{"compound": "tetragonal Sr₂Pt₄AuSi₃", "space_group": "P4̄m2, No. 115", "method": "r²SCAN", "EFG tensor eigenvalue V_zz for Au [×10²¹ V/m²]": 7.46, "EFG asymmetry parameter η at the Au site": 0.00}
{"compound": "hexagonal LaFe₂Ga₉", "space_group": "P6/mmm, No. 191", "method": "r²SCAN+SOC", "magnetic anisotropy constant K [MJ/m³]": 0.0041, "magnetocrystalline anisotropy energy [meV per magnetic atom]": 0.0026}
{"compound": "Mn2PtAu4", "space_group": "C2/m", "method": "r²SCAN+SOC", "magnetic anisotropy constant K [MJ/m³]": 0.74, "magnetocrystalline anisotropy energy [meV per magnetic atom]": 0.27, "μ₀H_K [T]": 2.1, "magnetic hardness parameter κ": 1.09, "upper bound on (BH)_max [kJ/m³]": 156}
{"compound": "tetragonal ThIrBC", "space_group": "P4/nmm, No. 129", "method": "r²SCAN", "Ir quadrupolar coupling magnitude [MHz]": 948, "highest nuclear quadrupole resonance frequency of iridium [MHz]": 474}